Relaxed structures from a DFT study of B on Ga's site in GaAlSb2 (P-4m2)

They can include metastable forms and reference structures, such as a clean host or a free molecule. Learned potentials proposed many of the starting structures, and made any amorphous part.

A periodic cell (Al12BGa11Sb24), relaxed in r2SCAN+rVV10 with forces of up to 0.16 eV/Å left:
48
Lattice="-4.3383 -8.6766 -6.1288 4.3383 -8.6766 6.1288 -8.6766 4.3383 6.1288" pbc="T T T"
Al -2.217 -10.806 -3.126
Al -6.477 -6.547 -3.123
Sb -2.17 -12.978 -1.552
Sb -6.553 -4.373 -1.566
Sb -2.202 -4.378 -1.575
Sb -6.518 -8.677 -1.531
Sb -2.185 -8.689 -1.515
Ga -4.329 -13.011 -0.001
Ga -4.363 -8.703 0.024
Ga 0 -8.677 0.017
Ga -8.764 -4.359 -0.026
Ga -4.373 -4.346 -0.026
Ga -0.02 -4.279 -0.016
Sb -0.012 -15.417 1.344
Sb -0.008 -1.934 1.335
Sb -8.679 -6.508 1.523
Sb -4.331 -6.509 1.516
Sb 0.04 -6.482 1.547
Sb -8.672 -2.186 1.505
Sb -4.338 -2.18 1.512
Sb -4.364 -10.875 1.569
Sb 0.037 -10.871 1.552
Al -10.889 -2.227 2.998
Al -2.13 -2.126 3.001
Al -6.551 -10.89 3.127
Al -2.157 -10.85 3.068
Al -6.501 -6.505 3.062
Al -2.152 -6.501 3.06
Al -6.509 -2.176 3.06
Sb -6.477 -8.678 4.596
Sb -2.096 -8.671 4.6
Sb -6.507 -4.34 4.605
Sb -2.136 -4.303 4.559
Sb -6.522 0 4.587
Sb -6.766 -13.02 4.768
Sb 2.4 -8.663 4.775
Ga -8.657 -8.737 6.12
Ga -4.294 -8.678 6.123
B 4.327 -8.669 6.135
Ga -4.314 -4.322 6.107
Ga -4.354 0.006 6.123
Ga 0.083 -8.658 6.16
Sb -4.329 -6.497 7.638
Sb -4.335 -2.163 7.647
Sb -0.031 -6.479 7.687
Al -2.215 -6.463 9.249
Al -6.458 -6.467 9.256
Al -6.46 -2.194 9.257

A periodic cell (Al12BGa11Sb24, charge -2), relaxed in r2SCAN+rVV10 with forces of up to 0.18 eV/Å left:
48
Lattice="-4.3383 -8.6766 -6.1288 4.3383 -8.6766 6.1288 -8.6766 4.3383 6.1288" pbc="T T T"
B -4.364 -8.665 -6.096
Al -2.251 -10.779 -3.129
Al -6.485 -6.558 -3.126
Al -2.252 -6.559 -3.14
Sb -2.108 -12.95 -1.561
Sb -6.551 -4.363 -1.587
Sb -2.138 -4.376 -1.59
Sb -6.497 -8.666 -1.506
Sb -2.181 -8.668 -1.504
Ga -8.778 -4.359 -0.054
Ga -4.33 -4.333 -0.058
Ga -4.282 -12.991 -0.022
Ga -8.672 -8.667 0.013
Ga -4.34 -8.694 0.067
Ga -0.022 -8.669 0.057
Ga 0.051 -4.286 0.079
Sb -0.042 -15.442 1.322
Sb -0.033 -1.893 1.314
Sb -8.705 -6.485 1.513
Sb -4.342 -6.481 1.517
Sb -8.709 -2.208 1.491
Sb -4.361 -2.183 1.518
Sb -4.38 -10.875 1.582
Sb 0.037 -10.803 1.571
Sb 0.039 -6.533 1.564
Al -2.136 -2.091 2.996
Al -6.574 -10.866 3.141
Al -2.158 -10.808 3.076
Al -6.519 -6.508 3.061
Al -2.154 -6.515 3.064
Al -6.543 -2.17 3.056
Al 2.206 -10.77 3.159
Al 2.205 -6.534 3.161
Sb -2.123 -4.288 4.541
Sb -6.438 -8.661 4.596
Sb -2.065 -8.656 4.629
Sb -6.543 -4.334 4.605
Sb -6.496 0.002 4.567
Sb -6.801 -13.01 4.768
Sb 2.405 -8.652 4.812
Ga -4.321 -4.302 6.076
Ga -8.587 -8.713 6.218
Ga -4.25 -8.659 6.165
Ga 0.102 -8.64 6.218
Sb -4.362 -6.441 7.636
Sb -4.359 -2.175 7.645
Sb -0.055 -6.444 7.699
Al -2.248 -6.456 9.257

A periodic cell (Al12BGa11Sb24, charge -1, atomic moments summing to 0.4 μB), relaxed in r2SCAN+rVV10 with forces of up to 0.18 eV/Å left:
48
Lattice="-4.3383 -8.6766 -6.1288 4.3383 -8.6766 6.1288 -8.6766 4.3383 6.1288" pbc="T T T"
Al -2.234 -10.804 -3.134
Al -6.471 -6.56 -3.131
Al -2.23 -6.578 -3.141
Sb -2.146 -12.973 -1.557
Sb -6.548 -4.38 -1.575
Sb -2.179 -4.393 -1.584
Sb -6.509 -8.682 -1.525
Sb -2.175 -8.692 -1.512
Ga -4.309 -13.012 -0.008
Ga -4.35 -8.709 0.036
Ga -0.004 -8.686 0.045
Ga -8.767 -4.372 -0.039
Ga -4.355 -4.352 -0.037
Ga -0.01 -4.295 0.038
B -0.009 0 0.013
Sb -0.021 -15.442 1.32
Sb -0.012 -1.924 1.31
Sb -8.688 -6.513 1.515
Sb -4.332 -6.51 1.518
Sb 0.047 -6.516 1.548
Sb -8.684 -2.204 1.493
Sb -4.345 -2.192 1.518
Sb -4.366 -10.883 1.574
Sb 0.044 -10.853 1.554
Al -2.12 -2.121 2.99
Al -6.561 -10.889 3.133
Al -2.149 -10.842 3.07
Al 2.215 -10.803 3.141
Al -6.509 -6.519 3.062
Al -2.144 -6.517 3.06
Al 2.213 -6.543 3.144
Al -6.524 -2.186 3.061
Sb -2.123 -4.305 4.549
Sb -6.476 -8.681 4.599
Sb -2.084 -8.674 4.615
Sb -6.523 -4.352 4.606
Sb -6.525 -0.013 4.586
Sb -6.778 -13.028 4.765
Sb 2.408 -8.67 4.792
Ga -4.285 -8.679 6.13
Ga -4.312 -4.322 6.088
Ga -4.351 -0.004 6.122
Ga -8.643 -8.737 6.174
Ga 0.093 -8.66 6.186
Sb -4.341 -6.484 7.631
Sb -4.344 -2.178 7.643
Sb -0.04 -6.474 7.694
Al -2.233 -6.477 9.255

A periodic cell (Al24BGa23Sb48), relaxed in r2SCAN+rVV10:
96
Lattice="8.6766 0 -12.2576 4.3383 13.0149 -6.1288 8.6766 4.3383 12.2576" pbc="T T T"
Sb 10.852 8.712 -13.809
Sb 10.835 13.017 -13.771
Sb 15.195 13.023 -13.763
Ga 8.674 8.671 -12.254
Ga 13.009 8.682 -12.269
Ga 13.013 13.014 -12.254
Ga 8.665 13.011 -12.241
Sb 8.673 1.935 -10.892
Sb 8.679 6.454 -10.752
Sb 13.011 6.509 -10.747
Sb 8.641 10.846 -10.694
Sb 13.003 10.844 -10.73
Sb 17.379 15.207 -10.694
Al 10.806 2.122 -9.25
Al 10.841 6.495 -9.2
Al 10.834 10.836 -9.181
Al 15.173 10.846 -9.189
Sb 6.516 4.302 -7.68
Sb 10.818 4.302 -7.691
Sb 6.502 8.668 -7.658
Sb 10.849 8.657 -7.641
Sb 15.183 8.674 -7.65
Sb 10.77 13.012 -7.647
Sb 15.153 13.016 -7.648
Sb 6.26 13.017 -7.499
Ga 12.994 4.317 -6.151
Ga 8.671 4.329 -6.137
Ga 8.671 8.674 -6.128
Ga 13.023 8.651 -6.106
Ga 8.57 13.012 -6.128
Ga 12.965 13.011 -6.135
Ga 17.333 13.02 -6.129
Sb 4.332 11.087 -4.759
Sb 4.304 2.16 -4.571
Sb 8.672 2.167 -4.598
Sb 8.68 6.499 -4.612
Sb 13.037 6.464 -4.583
Sb 4.341 6.555 -4.627
Sb 8.672 10.845 -4.604
Sb 13.007 10.841 -4.608
Sb 17.349 10.849 -4.609
Sb 13.011 15.185 -4.612
Sb 17.35 15.188 -4.603
Al 6.496 2.167 -3.061
Al 10.846 2.173 -3.058
Al 6.504 6.516 -3.075
Al 10.852 6.499 -3.066
Al 10.842 10.849 -3.061
Al 15.181 10.85 -3.068
Al 6.468 10.903 -3.117
Al 15.178 15.189 -3.065
Al 19.552 15.232 -3.114
Al 15.22 6.464 -3.017
Sb 6.476 8.714 -1.57
Sb 6.526 4.346 -1.528
Sb 10.908 4.339 -1.513
Sb 2.176 4.35 -1.534
Sb 10.846 8.675 -1.528
Sb 15.18 8.673 -1.534
Sb 10.845 13.019 -1.518
Sb 15.184 13.017 -1.526
Sb 15.418 4.34 -1.366
Ga 4.349 4.335 -0.008
Ga 8.71 4.344 -0.008
Ga 13.107 4.342 0.005
B 17.347 4.339 0.002
Ga 17.356 8.586 -0.013
Ga 8.655 8.704 -0.034
Ga 13.016 8.672 0
Ga 8.691 13.034 0.028
Ga 13.016 13.011 0.001
Sb 4.335 2.166 1.519
Sb 8.667 6.527 1.499
Sb 13.012 6.507 1.528
Sb 8.668 10.85 1.526
Sb 13.011 10.843 1.522
Sb 13.01 15.18 1.523
Al 15.217 6.463 3.012
Al 6.506 2.171 3.062
Al 6.504 6.511 3.054
Al 10.833 6.514 3.057
Al 10.843 10.85 3.064
Al 15.185 10.832 3.058
Al 10.886 15.227 3.121
Al 15.135 15.217 3.121
Sb 6.502 4.341 4.599
Sb 10.836 4.344 4.605
Sb 10.844 8.68 4.603
Sb 10.832 13.022 4.605
Ga 8.668 4.337 6.131
Ga 8.677 8.678 6.129
Ga 13.012 8.675 6.13
Ga 13.008 13.107 6.126
Sb 8.674 6.509 7.652
Al 10.8 6.477 9.249
Al 10.849 10.863 9.183

A periodic cell (Al12BGa11Sb24), relaxed in HSE06:
48
Lattice="-4.3383 -8.6766 -6.1288 4.3383 -8.6766 6.1288 -8.6766 4.3383 6.1288" pbc="T T T"
B -4.349 -8.672 -6.119
Al -2.216 -10.805 -3.127
Al -6.475 -6.546 -3.124
Sb -2.171 -12.978 -1.558
Sb -6.55 -4.373 -1.57
Sb -2.203 -4.378 -1.581
Sb -6.519 -8.677 -1.537
Sb -2.182 -8.689 -1.519
Ga -4.328 -13.014 0.003
Ga -4.363 -8.701 0.022
Ga 0.001 -8.68 0.021
Ga -8.764 -4.356 -0.027
Ga -4.372 -4.349 -0.022
Ga -0.021 -4.276 -0.017
Sb -0.013 -15.415 1.346
Sb -0.009 -1.937 1.342
Sb -8.68 -6.506 1.525
Sb -4.332 -6.512 1.524
Sb 0.039 -6.48 1.549
Sb -8.672 -2.188 1.513
Sb -4.339 -2.178 1.514
Sb -4.364 -10.873 1.571
Sb 0.037 -10.874 1.56
Al -10.891 -2.227 2.997
Al -2.131 -2.126 3
Al -6.55 -10.89 3.126
Al -2.159 -10.85 3.067
Al -6.503 -6.505 3.061
Al -2.151 -6.5 3.059
Al 2.215 -6.532 3.127
Al -6.507 -2.176 3.059
Sb -6.474 -8.678 4.591
Sb -2.097 -8.671 4.595
Sb -6.508 -4.34 4.599
Sb -2.133 -4.303 4.554
Sb -6.519 0 4.583
Sb -6.767 -13.019 4.763
Sb 2.403 -8.663 4.771
Ga -8.657 -8.735 6.118
Ga -4.294 -8.68 6.127
Ga -4.315 -4.32 6.106
Ga -4.353 0.004 6.127
Ga 0.082 -8.656 6.158
Sb -4.329 -6.496 7.64
Sb -0.032 -6.482 7.694
Sb -4.336 -2.166 7.654
Al -2.217 -6.463 9.249
Al -6.457 -6.466 9.256

A periodic cell (Al12BGa11Sb24, charge -2), relaxed in HSE06:
48
Lattice="-4.3383 -8.6766 -6.1288 4.3383 -8.6766 6.1288 -8.6766 4.3383 6.1288" pbc="T T T"
B -4.364 -8.667 -6.092
Al -2.249 -10.778 -3.13
Al -6.484 -6.557 -3.127
Al -2.254 -6.559 -3.141
Sb -2.109 -12.95 -1.567
Sb -6.548 -4.363 -1.591
Sb -2.139 -4.376 -1.596
Sb -6.498 -8.666 -1.511
Sb -2.178 -8.667 -1.509
Ga -8.779 -4.356 -0.056
Ga -4.329 -4.336 -0.054
Ga -4.282 -12.993 -0.018
Ga -8.671 -8.669 0.017
Ga -4.34 -8.692 0.065
Ga -0.021 -8.671 0.061
Ga 0.05 -4.284 0.078
Sb -0.043 -15.44 1.324
Sb -0.033 -1.896 1.322
Sb -8.706 -6.484 1.515
Sb -4.343 -6.484 1.525
Sb -8.709 -2.211 1.498
Sb -4.362 -2.182 1.52
Sb -4.38 -10.873 1.584
Sb 0.037 -10.805 1.578
Sb 0.038 -6.531 1.566
Al -2.138 -2.091 2.995
Al -6.573 -10.866 3.141
Al -2.16 -10.808 3.075
Al -6.521 -6.508 3.061
Al -2.152 -6.514 3.063
Al -6.542 -2.169 3.055
Al 2.208 -10.769 3.158
Al 2.203 -6.534 3.16
Sb -2.12 -4.287 4.537
Sb -6.436 -8.66 4.591
Sb -2.066 -8.655 4.623
Sb -6.544 -4.334 4.599
Sb -6.493 0.002 4.563
Sb -6.802 -13.01 4.762
Sb 2.408 -8.652 4.807
Ga -4.322 -4.3 6.075
Ga -8.587 -8.711 6.216
Ga -4.25 -8.661 6.168
Ga 0.101 -8.637 6.216
Sb -4.362 -6.439 7.638
Sb -0.056 -6.447 7.707
Sb -4.359 -2.178 7.653
Al -2.25 -6.456 9.257

A periodic cell (Al12BGa11Sb24, charge -1, net moment 1 μB), relaxed in HSE06:
48
Lattice="-4.3383 -8.6766 -6.1288 4.3383 -8.6766 6.1288 -8.6766 4.3383 6.1288" pbc="T T T"
Al -2.232 -10.803 -3.135
Al -6.47 -6.559 -3.131
Al -2.232 -6.578 -3.142
Sb -2.147 -12.973 -1.563
Sb -6.545 -4.38 -1.58
Sb -2.18 -4.393 -1.589
Sb -6.511 -8.682 -1.53
Sb -2.172 -8.691 -1.517
Ga -4.308 -13.015 -0.004
Ga -4.35 -8.707 0.034
Ga -0.003 -8.689 0.048
Ga -8.767 -4.369 -0.041
Ga -4.354 -4.355 -0.033
Ga -0.01 -4.292 0.036
B -0.008 -0.003 0.017
Sb -0.022 -15.44 1.322
Sb -0.013 -1.927 1.317
Sb -8.688 -6.511 1.517
Sb -4.333 -6.513 1.525
Sb 0.046 -6.515 1.55
Sb -8.685 -2.207 1.501
Sb -4.346 -2.19 1.519
Sb -4.367 -10.881 1.576
Sb 0.043 -10.855 1.562
Al -2.122 -2.121 2.99
Al -6.56 -10.888 3.132
Al -2.151 -10.842 3.069
Al 2.216 -10.802 3.14
Al -6.51 -6.519 3.061
Al -2.142 -6.516 3.059
Al 2.211 -6.543 3.143
Al -6.522 -2.186 3.061
Sb -2.12 -4.305 4.545
Sb -6.473 -8.681 4.595
Sb -2.085 -8.674 4.609
Sb -6.524 -4.352 4.6
Sb -6.522 -0.013 4.582
Sb -6.779 -13.027 4.759
Sb 2.411 -8.67 4.787
Ga -4.285 -8.682 6.133
Ga -4.313 -4.32 6.087
Ga -4.35 -0.007 6.126
Ga -8.643 -8.734 6.172
Ga 0.093 -8.658 6.184
Sb -4.342 -6.483 7.633
Sb -0.041 -6.477 7.702
Sb -4.345 -2.181 7.65
Al -2.235 -6.477 9.254

A periodic cell (Al12BGa11Sb24), relaxed in DD-RSH-CAM with forces of up to 0.10 eV/Å left:
48
Lattice="-4.3383 -8.6766 -6.1288 4.3383 -8.6766 6.1288 -8.6766 4.3383 6.1288" pbc="T T T"
B -4.349 -8.672 -6.119
Al -2.216 -10.805 -3.127
Al -6.476 -6.546 -3.124
Sb -2.171 -12.978 -1.567
Sb -6.55 -4.373 -1.579
Sb -2.203 -4.378 -1.589
Sb -6.519 -8.677 -1.546
Sb -2.182 -8.689 -1.528
Ga -4.328 -13.014 0.002
Ga -4.363 -8.701 0.023
Ga 0.001 -8.68 0.02
Ga -8.764 -4.357 -0.027
Ga -4.372 -4.348 -0.022
Ga -0.021 -4.277 -0.017
Sb -0.013 -15.415 1.354
Sb -0.009 -1.937 1.351
Sb -8.68 -6.506 1.534
Sb -4.332 -6.512 1.532
Sb -8.672 -2.188 1.521
Sb -4.339 -2.178 1.523
Sb -4.364 -10.873 1.58
Sb 0.037 -10.874 1.569
Sb 0.039 -6.48 1.558
Al -10.891 -2.227 2.997
Al -2.131 -2.126 3
Al -6.55 -10.89 3.126
Al -2.159 -10.85 3.067
Al -6.503 -6.505 3.061
Al -2.151 -6.5 3.059
Al 2.215 -6.532 3.127
Al -6.507 -2.176 3.059
Sb -2.133 -4.303 4.545
Sb -6.474 -8.678 4.582
Sb -2.097 -8.671 4.586
Sb -6.508 -4.339 4.591
Sb -6.519 0 4.574
Sb -6.767 -13.019 4.754
Sb 2.403 -8.663 4.762
Ga -8.657 -8.735 6.118
Ga -4.294 -8.68 6.126
Ga -4.314 -4.32 6.106
Ga -4.353 0.004 6.126
Ga 0.082 -8.656 6.158
Sb -4.329 -6.496 7.649
Sb -0.032 -6.482 7.703
Sb -4.336 -2.166 7.663
Al -2.217 -6.463 9.249
Al -6.457 -6.466 9.256

A periodic cell (Al12BGa11Sb24, charge -2), relaxed in DD-RSH-CAM:
48
Lattice="-4.3383 -8.6766 -6.1288 4.3383 -8.6766 6.1288 -8.6766 4.3383 6.1288" pbc="T T T"
B -4.364 -8.667 -6.092
Al -2.249 -10.778 -3.13
Al -6.484 -6.557 -3.127
Al -2.254 -6.559 -3.141
Sb -2.109 -12.95 -1.576
Sb -6.548 -4.362 -1.6
Sb -2.139 -4.376 -1.604
Sb -6.498 -8.666 -1.52
Sb -2.178 -8.667 -1.517
Ga -8.779 -4.357 -0.055
Ga -4.329 -4.336 -0.054
Ga -4.282 -12.993 -0.018
Ga -8.671 -8.669 0.017
Ga -4.34 -8.692 0.066
Ga -0.021 -8.671 0.06
Ga 0.05 -4.284 0.078
Sb -0.043 -15.44 1.333
Sb -0.034 -1.896 1.331
Sb -8.706 -6.484 1.524
Sb -4.343 -6.483 1.533
Sb -8.71 -2.211 1.507
Sb -4.362 -2.182 1.529
Sb -4.38 -10.873 1.593
Sb 0.037 -10.805 1.587
Sb 0.038 -6.531 1.575
Al -2.138 -2.091 2.995
Al -6.573 -10.866 3.141
Al -2.16 -10.808 3.075
Al -6.521 -6.508 3.061
Al -2.153 -6.514 3.063
Al -6.542 -2.169 3.055
Al 2.208 -10.77 3.158
Al 2.203 -6.534 3.16
Sb -2.12 -4.287 4.528
Sb -6.436 -8.66 4.583
Sb -2.066 -8.655 4.615
Sb -6.544 -4.334 4.591
Sb -6.493 0.002 4.554
Sb -6.802 -13.01 4.753
Sb 2.408 -8.652 4.799
Ga -4.322 -4.3 6.075
Ga -8.587 -8.711 6.216
Ga -4.25 -8.661 6.168
Ga 0.102 -8.637 6.217
Sb -4.363 -6.439 7.646
Sb -0.056 -6.447 7.715
Sb -4.359 -2.178 7.662
Al -2.25 -6.456 9.257

A periodic cell (Al12BGa11Sb24, charge -1, net moment 1 μB), relaxed in DD-RSH-CAM:
48
Lattice="-4.3383 -8.6766 -6.1288 4.3383 -8.6766 6.1288 -8.6766 4.3383 6.1288" pbc="T T T"
Al -2.233 -10.803 -3.135
Al -6.47 -6.559 -3.131
Al -2.232 -6.578 -3.142
Sb -2.147 -12.973 -1.571
Sb -6.545 -4.38 -1.588
Sb -2.18 -4.393 -1.598
Sb -6.51 -8.682 -1.539
Sb -2.172 -8.691 -1.525
Ga -4.308 -13.015 -0.004
Ga -4.35 -8.707 0.034
Ga -0.003 -8.689 0.048
Ga -8.767 -4.369 -0.041
Ga -4.354 -4.355 -0.033
Ga -0.01 -4.292 0.036
B -0.008 -0.003 0.017
Sb -0.022 -15.44 1.331
Sb -0.013 -1.926 1.326
Sb -8.689 -6.511 1.526
Sb -4.333 -6.513 1.534
Sb -8.685 -2.207 1.509
Sb -4.346 -2.19 1.528
Sb -4.367 -10.881 1.585
Sb 0.043 -10.855 1.57
Sb 0.046 -6.515 1.558
Al -2.122 -2.121 2.99
Al -6.56 -10.888 3.132
Al -2.151 -10.842 3.069
Al 2.216 -10.802 3.14
Al -6.51 -6.519 3.061
Al -2.143 -6.516 3.059
Al 2.211 -6.543 3.143
Al -6.523 -2.186 3.061
Sb -2.12 -4.305 4.536
Sb -6.473 -8.681 4.586
Sb -2.085 -8.674 4.601
Sb -6.524 -4.351 4.591
Sb -6.522 -0.013 4.573
Sb -6.779 -13.027 4.75
Sb 2.411 -8.67 4.779
Ga -4.285 -8.682 6.133
Ga -4.313 -4.32 6.087
Ga -4.35 -0.007 6.126
Ga -8.643 -8.734 6.172
Ga 0.093 -8.658 6.184
Sb -4.342 -6.483 7.642
Sb -0.041 -6.477 7.711
Sb -4.345 -2.181 7.659
Al -2.235 -6.477 9.254
